Calculated properties

PET-OMAD-S (machine-learned potential) predicts that the point defect $\mathrm{Va_{B}}^{×}$ (site 1 of 2) in B4 La3 in Immm (35-atom supercell, B-rich conditions) has a defect formation enthalpy ΔH$_{f}$ of 1.60 eV.
HSE06 predicts that the point defect $\mathrm{Pt_{Se}}^{×}$ in Hf1 Pt1 S2 Se2 in P-3m1 (relative to the pure elements, supercell of 24 atoms) (remark: doubtful: it includes the strain energy of another functional's geometry) has a defect formation enthalpy ΔH$_{f}$ of 1.54 eV.
PET-OMat-S (machine-learned potential) predicts that the point defect $\mathrm{U_{W}}^{×}$ in U2 W1 in I4/mmm (27-atom supercell, W-rich conditions) has a defect formation enthalpy ΔH$_{f}$ of -0.04 eV.
HSE06 predicts that the point defect $\mathrm{Te_{Cu}}^{×}$ (site 2 of 3) in Cu6 Nb1 Te8 W1 in P-4m2 (relative to the pure elements, supercell of 32 atoms) (remark: doubtful: it includes the strain energy of another functional's geometry) has a defect formation enthalpy ΔH$_{f}$ of 2.57 eV.